First-principles data

MgSiAs2 (Pna21), (010) facet, slab: large by the study of adsorption in HSE06 (starting from r²SCAN's structures) → HSE06-calculated hydrogen adsorption energy ΔE_H 0.30 eV
Hg2Ta2O7 (Fd-3m) by a fit to the RPA's screening (on r²SCAN's bands) → inverse range of the dielectric screening 1.38 Å⁻¹
Zr2Fe3Co (R-3m), (10-17) facet by r2SCAN → electron work function 3.67 eV
Li5Cd2GaGe2O10 (P21) by r2SCAN → modulus of elasticity in shear 40 GPa, Young's modulus 103 GPa
KGaSb2 (P42/mnm) by r²SCAN+rVV10 → formation energy per atom -0.40 eV per atom
MgNb4O10 (P1) by HSE06 → theoretical smallest direct gap 1.32 eV, theoretical SOC-corrected band gap 1.25 eV
Cu2RuBr5 (Cm) by revTPSS (remark: the magnetic order is undecided) → magnetic moment per atom 0.09 μB/atom
wurtzite-derived CdGeN2, (100) facet, atoms: as cut by r²SCAN+rVV10 → VBM depth below vacuum (semi-local functional) 6.14 eV, electron affinity χ from a semilocal functional 4.68 eV
Ni4Pt5 (C2/m), (11-3) surface by r2SCAN → specific surface energy 1.70 J/m^2
AlGeAsO6 (Pmn21) by r²SCAN+rVV10 → modulus of elasticity in shear 135 GPa, Young's modulus 337 GPa
InSbSe3 (P321) by vdW-DF-cx → magnetic moment per atom 0.00 μB/atom
CuSe2O6 (Cc), (010) surface by r²SCAN+U+rVV10 (remark: perhaps lowered by a distortion) → specific surface energy 0.45 J/m^2
KSn2I4Br (I4/mcm), (213) facet by r2SCAN → specific surface energy 0.10 J/m^2
NaNb4C3As2 (R-3m), interstitial helium by r2SCAN → He binding energy (one added atom) -1.08 eV, volume change on inserting one He atom 5.5 Å^3, change in total magnetic moment of the cell on adding one He atom 0.00 μ_B
Ba7Ir2O13 (P-1), (001) facet, on: anion by r2SCAN → anion-site hydrogen adsorption energy ΔE_ads -1.66 eV
CoCr3Cl12 (C2/m) by r²SCAN+U+rVV10 → crystallographic density D_x 3.05 g/cm3, energy above the convex hull of competing phases 23 meV atom⁻¹